| compound | case | functional | modification-induced vacuum level shift, measured against the potential deep inside the slab [eV] |
|---|---|---|---|
| α-quartz SiO₂(0001) with 9.7 F per nm², after replacing 2.8 O per nm² by 2 F each | 1.44 nm² cell | HSE06//r2SCAN+rVV10 | 0.04 |